First-principles data

Within transition-state theory with Eckart tunneling on r2SCAN-D4//ωB97X-D3(BJ), the gas-phase reaction MoH2Cp2 + SiH(OSiH3)3 → MoH(Si(OSiH3)3)Cp2 + H2 (second reactant: a molecular model of a hydride; surface modeled: silica) (remark: not checked against measurements) is found to have a log10(k$_∞$/cm³ molecule⁻¹ s⁻¹) at 100 °C of -39.1, a log10(k$_∞$/cm³ molecule⁻¹ s⁻¹) at 200 °C of -33.9, a log10(k$_∞$/cm³ molecule⁻¹ s⁻¹) at 300 °C of -30.5 and a log10(k$_∞$/cm³ molecule⁻¹ s⁻¹) at 400 °C of -28.0.

the protolytic ligand substitution of MoF5(g) with (CH3)2NNH2(g) that produces Mo(CH3N(CH3)NH)F4(g) and releases HF(g) was studied in transition-state theory with Eckart tunneling on ωB97M-V//ωB97X-D3(BJ) (remark: this method missed its lab check on rates; overstated, as the saddle lies below the reactants), where its log10(k$_∞$/cm³ molecule⁻¹ s⁻¹) at 100 °C equals -9.5, its log10(k$_∞$/cm³ molecule⁻¹ s⁻¹) at 200 °C equals -9.7, its log10(k$_∞$/cm³ molecule⁻¹ s⁻¹) at 300 °C equals -10.6 and its log10(k$_∞$/cm³ molecule⁻¹ s⁻¹) at 400 °C equals -11.3.

the gas-phase silylation Sc(Me-amd)Cp2 + Si2H6 → Sc(SiH3)Cp2 + SiH3N(C(CH3)(NCH3))(CH3) (Me-amd: N,N'-dimethylacetamidinate) was studied in transition-state theory with Eckart tunneling on r2SCAN-D4//ωB97X-D3(BJ) (remark: not checked against measurements; part of the path wasn't followed, so the barrier may be higher), where its log10(k$_∞$/cm³ molecule⁻¹ s⁻¹) at 100 °C equals -30.6, its log10(k$_∞$/cm³ molecule⁻¹ s⁻¹) at 200 °C equals -27.8, its log10(k$_∞$/cm³ molecule⁻¹ s⁻¹) at 300 °C equals -25.9 and its log10(k$_∞$/cm³ molecule⁻¹ s⁻¹) at 400 °C equals -24.5.

the gas-phase oxidative addition NbHCp2 + CH3OH → NbH2(CH3O)Cp2 was studied in transition-state theory with Eckart tunneling on ωB97M-V//ωB97X-D3(BJ) (remark: this method missed its lab check on rates; needs a change of spin, so may be far slower; may be far slower at low pressure), where its singlet-channel log₁₀[k$_∞$(100 °C)/(cm³ molecule⁻¹ s⁻¹)] equals -19.4, its singlet-channel log₁₀[k$_∞$(200 °C)/(cm³ molecule⁻¹ s⁻¹)] equals -18.7, its singlet-channel log₁₀[k$_∞$(300 °C)/(cm³ molecule⁻¹ s⁻¹)] equals -18.1 and its singlet-channel log₁₀[k$_∞$(400 °C)/(cm³ molecule⁻¹ s⁻¹)] equals -17.6.

Within transition-state theory with Eckart tunneling on PW6B95-D3(BJ)//ωB97X-D3(BJ), the gas-phase oxygen atom transfer (OAT) reaction of Ru(CO)$_3$ with N$_2$O forming RuO(CO)$_3$ and N$_2$ (remark: the same calculation in ωB97M-V missed its lab check on rates; spin-contaminated; overstated, as the saddle lies below the reactants; a far lower saddle may exist) is found to have a log10(k$_∞$/cm³ molecule⁻¹ s⁻¹) at 100 °C of -15.6, a log10(k$_∞$/cm³ molecule⁻¹ s⁻¹) at 200 °C of -15.2, a log10(k$_∞$/cm³ molecule⁻¹ s⁻¹) at 300 °C of -14.9 and a log10(k$_∞$/cm³ molecule⁻¹ s⁻¹) at 400 °C of -14.7.

gas-phase Ir(Me-amd)(CO)$_2$ + CH$_3$ -> Ir(CH$_3$NC(CH$_2$)NCH$_3$)(CO)$_2$ + CH$_4$ (Me-amd: N,N'-dimethylacetamidinate) was studied in transition-state theory with Eckart tunneling on PBE0-D3(BJ)//ωB97X-D3(BJ) (remark: not checked against measurements), where its log10(k$_∞$/cm³ molecule⁻¹ s⁻¹) at 100 °C equals -16.4, its log10(k$_∞$/cm³ molecule⁻¹ s⁻¹) at 200 °C equals -15.9, its log10(k$_∞$/cm³ molecule⁻¹ s⁻¹) at 300 °C equals -15.5 and its log10(k$_∞$/cm³ molecule⁻¹ s⁻¹) at 400 °C equals -15.1.

the gas-phase oxidative addition Pt(CH2CHCH2)2 + H2O → PtH(CH2CHCH2)2(OH) was studied in transition-state theory with Eckart tunneling on r2SCAN-D4//ωB97X-D3(BJ) (remark: the same calculation in ωB97M-V missed its lab check on rates; part of the path wasn't followed, so the barrier may be higher; may be far slower at low pressure), where its log10(k$_∞$/cm³ molecule⁻¹ s⁻¹) at 100 °C equals -35.7, its log10(k$_∞$/cm³ molecule⁻¹ s⁻¹) at 200 °C equals -30.9, its log10(k$_∞$/cm³ molecule⁻¹ s⁻¹) at 300 °C equals -27.6 and its log10(k$_∞$/cm³ molecule⁻¹ s⁻¹) at 400 °C equals -25.3.

Within transition-state theory with Eckart tunneling on PW6B95-D3(BJ)//ωB97X-D3(BJ), the gas-phase conversion of Nb(OH)2F3 to Nb(OH)3F2 via protonolysis by H2O with release of HF (remark: the same calculation in ωB97M-V missed its lab check on rates; a lower saddle may exist) is found to have a log10(k$_∞$/cm³ molecule⁻¹ s⁻¹) at 100 °C of -15.7, a log10(k$_∞$/cm³ molecule⁻¹ s⁻¹) at 200 °C of -15.2, a log10(k$_∞$/cm³ molecule⁻¹ s⁻¹) at 300 °C of -14.9 and a log10(k$_∞$/cm³ molecule⁻¹ s⁻¹) at 400 °C of -14.6.

the gas-phase protolysis PtH(MeCp)(CH3)2 + H2 → PtH2(MeCp)(CH3) + CH4 was studied in transition-state theory with Eckart tunneling on r2SCAN-D4//ωB97X-D3(BJ) (remark: the same calculation in ωB97M-V missed its lab check on rates; part of the path wasn't followed, so the barrier may be higher), where its log10(k$_∞$/cm³ molecule⁻¹ s⁻¹) at 100 °C equals -34.6, its log10(k$_∞$/cm³ molecule⁻¹ s⁻¹) at 200 °C equals -29.8, its log10(k$_∞$/cm³ molecule⁻¹ s⁻¹) at 300 °C equals -26.7 and its log10(k$_∞$/cm³ molecule⁻¹ s⁻¹) at 400 °C equals -24.5.

the reaction of CuI with Si$_2$Cl$_6$ to form Cu(SiCl$_3$) and SiCl$_3$I in the gas phase was studied in transition-state theory with Eckart tunneling on CCSD(T)//ωB97X-D3(BJ) (remark: not checked against measurements; its basis overbinds saddles with such heavy atoms, so the barrier is probably too low), where its log10(k$_∞$/cm³ molecule⁻¹ s⁻¹) at 100 °C equals -14.9, its log10(k$_∞$/cm³ molecule⁻¹ s⁻¹) at 200 °C equals -14.9, its log10(k$_∞$/cm³ molecule⁻¹ s⁻¹) at 300 °C equals -14.8 and its log10(k$_∞$/cm³ molecule⁻¹ s⁻¹) at 400 °C equals -14.7.

the gas-phase protolysis Al(CH3CH(CH3)O)(CH3)F + HF → Al(CH3CH(CH3)O)F2 + CH4 was studied in transition-state theory with Eckart tunneling on PBE0-D3(BJ)//ωB97X-D3(BJ) (remark: the same calculation in ωB97M-V missed its lab check on rates; overstated, as the saddle lies below the reactants), where its log10(k$_∞$/cm³ molecule⁻¹ s⁻¹) at 100 °C equals -10.7, its log10(k$_∞$/cm³ molecule⁻¹ s⁻¹) at 200 °C equals -11.2, its log10(k$_∞$/cm³ molecule⁻¹ s⁻¹) at 300 °C equals -11.5 and its log10(k$_∞$/cm³ molecule⁻¹ s⁻¹) at 400 °C equals -11.7.

Within transition-state theory with Eckart tunneling on r2SCAN-D4//ωB97X-D3(BJ) (ωB97X-V for some structures), the ligand-exchange pathway from ReCl$_5$ + BH$_3$ to ReHCl$_4$ + BH$_2$Cl in the gas phase (remark: not checked against measurements; overstated, as the saddle lies below the reactants; strong spin-orbit coupling is left out) is found to have a log10(k$_∞$/cm³ molecule⁻¹ s⁻¹) at 100 °C of -10.9, a log10(k$_∞$/cm³ molecule⁻¹ s⁻¹) at 200 °C of -11.1, a log10(k$_∞$/cm³ molecule⁻¹ s⁻¹) at 300 °C of -11.2 and a log10(k$_∞$/cm³ molecule⁻¹ s⁻¹) at 400 °C of -11.3.

Within transition-state theory with Eckart tunneling on PW6B95-D3(BJ)//ωB97X-D3(BJ), the gas-phase protolysis WO2Cl2 + HBr → WO2BrCl + HCl (remark: the same calculation in ωB97M-V missed its lab check on rates) is found to have a log10(k$_∞$/cm³ molecule⁻¹ s⁻¹) at 100 °C of -21.0, a log10(k$_∞$/cm³ molecule⁻¹ s⁻¹) at 200 °C of -19.4, a log10(k$_∞$/cm³ molecule⁻¹ s⁻¹) at 300 °C of -18.3 and a log10(k$_∞$/cm³ molecule⁻¹ s⁻¹) at 400 °C of -17.5.

the gas-phase abstraction Hf(N(CH3)2)4 + CH3 → Hf(CH3NCH2)(N(CH3)2)3 + CH4 was studied in transition-state theory with Eckart tunneling on PBE0-D3(BJ)//ωB97X-D3(BJ) (remark: not checked against measurements), where its log10(k$_∞$/cm³ molecule⁻¹ s⁻¹) at 100 °C equals -14.8, its log10(k$_∞$/cm³ molecule⁻¹ s⁻¹) at 200 °C equals -14.4, its log10(k$_∞$/cm³ molecule⁻¹ s⁻¹) at 300 °C equals -14.1 and its log10(k$_∞$/cm³ molecule⁻¹ s⁻¹) at 400 °C equals -13.8.

the gas-phase conversion of GeCl(OCH$_3$)$_3$ to Ge(OCH$_3$)$_4$ via protonolysis by CH$_3$OH with release of HCl was studied in transition-state theory with Eckart tunneling on ωB97M-V//ωB97X-D3(BJ) (remark: this method missed its lab check on rates), where its log10(k$_∞$/cm³ molecule⁻¹ s⁻¹) at 100 °C equals -22.3, its log10(k$_∞$/cm³ molecule⁻¹ s⁻¹) at 200 °C equals -20.7, its log10(k$_∞$/cm³ molecule⁻¹ s⁻¹) at 300 °C equals -19.7 and its log10(k$_∞$/cm³ molecule⁻¹ s⁻¹) at 400 °C equals -18.9.

Within transition-state theory with Eckart tunneling on ωB97M-V//ωB97X-D3(BJ), the gas-phase oxygen transfer Ir(acac)(cod) + N2O → IrO(acac)(cod) + N2 (acac: acetylacetonate, cod: 1,5-cyclooctadiene) (remark: this method missed its lab check on rates; needs a change of spin, so may be far slower; strong spin-orbit coupling is left out; a far lower saddle may exist) is found to have a log10 of the high-pressure rate constant k$_∞$ (cm³ molecule⁻¹ s⁻¹) on the triplet potential energy surface at T = 100 °C of -34.1, a log10 of the high-pressure rate constant k$_∞$ (cm³ molecule⁻¹ s⁻¹) on the triplet potential energy surface at T = 200 °C of -29.6, a log10 of the high-pressure rate constant k$_∞$ (cm³ molecule⁻¹ s⁻¹) on the triplet potential energy surface at T = 300 °C of -26.7 and a log10 of the high-pressure rate constant k$_∞$ (cm³ molecule⁻¹ s⁻¹) on the triplet potential energy surface at T = 400 °C of -24.6.